## MoNb2O8 in Cmm2, under 7.5 GPa
MS-PBEl results
mh* (harmonic average over directions): 2.256 m_0

## Pb3SSeTe in P3m1
LDA results
remark: doubtful: the gap is so narrow that the bands may be inverted
mh* (harmonic average over directions): 0.100 m_0